Calculated properties

Compound  System  Theory  Remark  Result
glassy Ga2O3  O atom (neighbours Ga at 1.83 Å (which has 4 O), Ga at 1.85 Å (4 O), Ga at 2.01 Å (5 O)), defect-free, melt-quenched sample 8, broadened by 1 eV, energy scale aligned to the experimental peak of ZnO  r2SCAN with half a core hole  such values missed their lab check; a learned potential made the glass  X-ray absorption onset E_onset at the O K edge (0.25 Mb criterion) 533.19 eV; O K-edge absorption centroid position in the 528–548 eV window 539.42 eV; photon energy of the 1st of 2 absorption maxima at the oxygen K edge 535.1 eV; O K-edge XAS peak position (peak 2 of 2) 538.9 eV
amorphous In-Ga-Zn oxide (In:Ga:Zn = 1:1:2)  O atom (neighbours Ga at 1.88 Å (which has 4 O), Zn at 1.94 Å (4 O), Zn at 2.03 Å (5 O), In at 2.26 Å (5 O)), defect-free, quenched sample 6, 1 eV broadening, energy scale calibrated to ZnO's measured peak  r2SCAN with half a core hole  such values missed their lab check; a learned potential made the glass  X-ray absorption onset E_onset at the O K edge (0.25 Mb criterion) 532.02 eV; O K-edge absorption centroid position in the 528–548 eV window 539.13 eV; photon energy of the 1st of 4 absorption maxima at the oxygen K edge 535.1 eV; O K-edge XAS peak position (peak 2 of 4) 536.6 eV; O K-edge photoabsorption peak location (no. 3 of 4) 538.5 eV; energy position of peak 4 of 4 in the O K-edge X-ray absorption near-edge structure 542.6 eV
amorphous gallium zinc oxide with an atomic Ga:Zn ratio of 5:1  O atom (neighbours Ga at 1.82 Å (which has 4 O), Ga at 1.86 Å (3 O), Zn at 1.95 Å (3 O); 2.93 Å from the defect) at an O vacancy (charge 0; the missing O was bonded to 3 Ga; nearest metals Ga at 1.4 Å, Ga at 1.6 Å, Ga at 2.6 Å, Ga at 3.3 Å and Ga at 3.3 Å), convolved with a 1 eV broadening function, energies calibrated on the observed peak of ZnO  LAK with a full core hole on r2SCAN geometries  such values missed their lab check; a learned potential made the glass; includes a lasting rearrangement of the glass  X-ray absorption onset E_onset at the O K edge (0.25 Mb criterion) 532.65 eV; O K-edge absorption centroid position in the 528–548 eV window 538.76 eV; photon energy of the 1st of 3 absorption maxima at the oxygen K edge 534.3 eV; O K-edge XAS peak position (peak 2 of 3) 536.9 eV; O K-edge photoabsorption peak location (no. 3 of 3) 541.6 eV
amorphous mixed oxide of indium, gallium and zinc in the atomic proportions 1:3:6  O atom (neighbours Zn at 1.88 Å (which has 3 O), Ga at 1.94 Å (4 O), Zn at 2.04 Å (4 O), Zn at 2.22 Å (4 O); 2.75 Å from the defect) at an O vacancy (charge +2; the missing O was bonded to 4 Zn; nearest metals Zn at 2.1 Å, Zn at 2.6 Å, Zn at 2.8 Å, Zn at 2.9 Å and Ga at 3.5 Å), convolved with a 1 eV broadening function, energies calibrated on the observed peak of ZnO  r2SCAN with half a core hole  such values missed their lab check; a learned potential made the glass  X-ray absorption onset E_onset at the O K edge (0.25 Mb criterion) 532.03 eV; O K-edge absorption centroid position in the 528–548 eV window 538.71 eV; photon energy of the 1st of 3 absorption maxima at the oxygen K edge 534.7 eV; O K-edge XAS peak position (peak 2 of 3) 538.0 eV; O K-edge photoabsorption peak location (no. 3 of 3) 543.8 eV
amorphous indium gallium oxide with an atomic In:Ga ratio of 1:5  O atom (neighbours Ga at 1.88 Å (which has 4 O), Ga at 1.98 Å (5 O), Ga at 2.18 Å (5 O)), defect-free, melt-quenched sample 4, broadened by 1 eV, energy scale aligned to the experimental peak of ZnO  r2SCAN with a full core hole  such values missed their lab check; a learned potential made the glass  X-ray absorption onset E_onset at the O K edge (0.25 Mb criterion) 532.07 eV; O K-edge absorption centroid position in the 528–548 eV window 538.23 eV; photon energy of the 1st of 2 absorption maxima at the oxygen K edge 534.2 eV; O K-edge XAS peak position (peak 2 of 2) 539.9 eV
amorphous mixed oxide of indium, gallium and zinc in the atomic proportions 3:1:2  O atom (of a hydroxyl; neighbours Zn at 1.99 Å (which has 4 O), In at 2.16 Å (6 O), Ga at 2.30 Å (5 O); H at 0.973 Å; 0.97 Å from the defect) at interstitial H (charge +1; as a hydroxyl; nearest metals Zn at 2.5 Å, In at 2.7 Å, Ga at 2.8 Å, Ga at 3.0 Å and In at 3.1 Å), convolved with a 1 eV broadening function, energies calibrated on the observed peak of ZnO  LAK with a full core hole on r2SCAN geometries  such values missed their lab check; a learned potential made the glass; the structure isn't a minimum in HSE06  X-ray absorption onset E_onset at the O K edge (0.25 Mb criterion) 533.88 eV; O K-edge absorption centroid position in the 528–548 eV window 539.15 eV; O K-edge XAS peak position (only peak) 536.5 eV
amorphous mixed oxide of indium, gallium and zinc in the atomic proportions 2:3:1  O atom (neighbours Ga at 1.82 Å (which has 4 O), Ga at 1.84 Å (4 O), Zn at 2.09 Å (5 O)), defect-free, melt-quenched sample 5, broadened by 1 eV, energy scale aligned to the experimental peak of ZnO  LAK with a full core hole on r2SCAN geometries  such values missed their lab check; a learned potential made the glass  X-ray absorption onset E_onset at the O K edge (0.25 Mb criterion) 532.29 eV; O K-edge absorption centroid position in the 528–548 eV window 538.86 eV; photon energy of the 1st of 3 absorption maxima at the oxygen K edge 534.7 eV; O K-edge XAS peak position (peak 2 of 3) 536.4 eV; O K-edge photoabsorption peak location (no. 3 of 3) 543.1 eV
amorphous gallium zinc oxide with an atomic Ga:Zn ratio of 1:1  O atom (of a hydroxyl; neighbours Zn at 2.05 Å (which has 4 O), Ga at 2.08 Å (5 O), Zn at 2.15 Å (4 O); H at 0.978 Å; 0.98 Å from the defect) at interstitial H (charge +1; as a hydroxyl; nearest metals Zn at 2.4 Å, Ga at 2.4 Å, Zn at 2.4 Å, Ga at 2.6 Å and Zn at 3.0 Å), convolved with a 1 eV broadening function, energies calibrated on the observed peak of ZnO  r2SCAN with half a core hole  such values missed their lab check; a learned potential made the glass  X-ray absorption onset E_onset at the O K edge (0.25 Mb criterion) 534.15 eV; O K-edge absorption centroid position in the 528–548 eV window 539.97 eV; photon energy of the 1st of 2 absorption maxima at the oxygen K edge 539.1 eV; O K-edge XAS peak position (peak 2 of 2) 546.7 eV
low-density amorphous InGaZnO4 (4.75 g/cm³)  O atom (neighbours Ga at 1.86 Å (which has 4 O), Ga at 1.87 Å (4 O), In at 2.17 Å (5 O); 2.55 Å from the defect) at an O vacancy (charge +2; the missing O was bonded to 3 In and 1 Ga; nearest metals In at 2.0 Å, In at 2.2 Å, Ga at 2.4 Å, In at 2.8 Å and Zn at 3.6 Å), convolved with a 1 eV broadening function, energies calibrated on the observed peak of ZnO  r2SCAN with a full core hole  such values missed their lab check; a learned potential made the glass; includes a lasting rearrangement of the glass  X-ray absorption onset E_onset at the O K edge (0.25 Mb criterion) 532.41 eV; O K-edge absorption centroid position in the 528–548 eV window 538.60 eV; photon energy of the 1st of 3 absorption maxima at the oxygen K edge 534.2 eV; O K-edge XAS peak position (peak 2 of 3) 536.2 eV; O K-edge photoabsorption peak location (no. 3 of 3) 543.9 eV
amorphous indium gallium oxide with an atomic In:Ga ratio of 1:2  O atom (neighbours Ga at 1.84 Å (which has 5 O), Ga at 1.85 Å (4 O), In at 2.15 Å (6 O)), defect-free, melt-quenched sample 7, broadened by 1 eV, energy scale aligned to the experimental peak of ZnO  r2SCAN with a full core hole  such values missed their lab check; a learned potential made the glass  X-ray absorption onset E_onset at the O K edge (0.25 Mb criterion) 532.65 eV; O K-edge absorption centroid position in the 528–548 eV window 538.69 eV; photon energy of the 1st of 3 absorption maxima at the oxygen K edge 534.3 eV; O K-edge XAS peak position (peak 2 of 3) 537.7 eV; O K-edge photoabsorption peak location (no. 3 of 3) 541.5 eV
amorphous gallium zinc oxide with an atomic Ga:Zn ratio of 1:2  O atom (neighbours Zn at 1.83 Å (which has 3 O), Zn at 1.90 Å (4 O), Zn at 1.98 Å (4 O); 2.98 Å from the defect) at an O vacancy (charge +2; the missing O was bonded to 4 Zn; nearest metals Zn at 1.9 Å, Zn at 2.1 Å, Zn at 2.4 Å, Zn at 3.0 Å and Zn at 3.3 Å), convolved with a 1 eV broadening function, energies calibrated on the observed peak of ZnO  r2SCAN with half a core hole  such values missed their lab check; a learned potential made the glass  X-ray absorption onset E_onset at the O K edge (0.25 Mb criterion) 531.09 eV; O K-edge absorption centroid position in the 528–548 eV window 538.90 eV; photon energy of the 1st of 4 absorption maxima at the oxygen K edge 534.2 eV; O K-edge XAS peak position (peak 2 of 4) 536.1 eV; O K-edge photoabsorption peak location (no. 3 of 4) 541.9 eV; energy position of peak 4 of 4 in the O K-edge X-ray absorption near-edge structure 546.0 eV
amorphous mixed oxide of indium, gallium and zinc in the atomic proportions 4:1:1  mean spectrum of 8 random O atoms, defect-free, melt-quenched sample 7, broadened by 1 eV, energy scale aligned to the experimental peak of ZnO  r2SCAN with half a core hole  such values missed their lab check; a learned potential made the glass  X-ray absorption onset E_onset at the O K edge (0.25 Mb criterion) 531.45 eV; O K-edge absorption centroid position in the 528–548 eV window 538.47 eV; photon energy of the 1st of 2 absorption maxima at the oxygen K edge 534.1 eV; O K-edge XAS peak position (peak 2 of 2) 537.8 eV
amorphous mixed oxide of indium, gallium and zinc in the atomic proportions 5:1:3  random O atom, defect-free  r2SCAN with half a core hole  such values missed their lab check; a learned potential made the glass  site-averaged O K-edge XANES onset energy (48 sites, 0.25 Mb cross-section criterion, 1 eV broadening, energy scale aligned with the measured ZnO peak) 531.65 eV; lowest site-resolved O K-edge NEXAFS onset (48 sites, threshold of 0.25 Mb, spectra broadened by 1 eV and calibrated to the experimental peak of ZnO) 530.79 eV; highest O K-edge XAS onset energy among 48 sites (at a cross section of 0.25 Mb, broadened by 1 eV, aligned to the experimental ZnO peak) 533.13 eV; O K-edge NEXAFS onset scatter (1σ, N = 48 sites) 0.50 eV; site-averaged oxygen K-edge X-ray absorption onset for the 6 atoms bound to 2 indium and 1 gallium (taken at 0.25 Mb after 1 eV broadening and calibration to the experimental peak of ZnO) 531.88 eV
amorphous mixed oxide of indium, gallium and zinc in the atomic proportions 2:1:3  O atom (neighbours Zn at 1.92 Å (which has 4 O), Zn at 2.02 Å (4 O), In at 2.16 Å (5 O), Zn at 2.16 Å (4 O); 2.25 Å from the defect) at an O vacancy (charge 0; the missing O was bonded to 3 In and 1 Zn; nearest metals In at 1.9 Å, Zn at 2.3 Å, In at 2.4 Å, In at 2.5 Å and Zn at 2.8 Å), convolved with a 1 eV broadening function, energies calibrated on the observed peak of ZnO  LAK with a full core hole on r2SCAN geometries  such values missed their lab check; a learned potential made the glass; it may ionize in a larger cell  X-ray absorption onset E_onset at the O K edge (0.25 Mb criterion) 531.65 eV; O K-edge absorption centroid position in the 528–548 eV window 538.32 eV; photon energy of the 1st of 3 absorption maxima at the oxygen K edge 533.3 eV; O K-edge XAS peak position (peak 2 of 3) 535.0 eV; O K-edge photoabsorption peak location (no. 3 of 3) 537.3 eV
amorphous indium gallium oxide with an atomic In:Ga ratio of 2:1  O atom (neighbours Ga at 1.86 Å (which has 4 O), Ga at 1.89 Å (6 O), In at 2.17 Å (6 O)), defect-free, melt-quenched sample 8, broadened by 1 eV, energy scale aligned to the experimental peak of ZnO  r2SCAN with a full core hole  such values missed their lab check; a learned potential made the glass  X-ray absorption onset E_onset at the O K edge (0.25 Mb criterion) 532.57 eV; O K-edge absorption centroid position in the 528–548 eV window 538.64 eV; photon energy of the 1st of 2 absorption maxima at the oxygen K edge 534.8 eV; O K-edge XAS peak position (peak 2 of 2) 539.1 eV
amorphous indium zinc oxide with an atomic In:Zn ratio of 2:1  O atom (neighbours Zn at 1.89 Å (which has 4 O), In at 2.12 Å (5 O), Zn at 2.13 Å (5 O), In at 2.32 Å (6 O)), defect-free, melt-quenched sample 7, broadened by 1 eV, energy scale aligned to the experimental peak of ZnO  r2SCAN with a full core hole  such values missed their lab check; a learned potential made the glass  X-ray absorption onset E_onset at the O K edge (0.25 Mb criterion) 531.67 eV; O K-edge absorption centroid position in the 528–548 eV window 538.20 eV; photon energy of the 1st of 3 absorption maxima at the oxygen K edge 533.7 eV; O K-edge XAS peak position (peak 2 of 3) 536.4 eV; O K-edge photoabsorption peak location (no. 3 of 3) 546.1 eV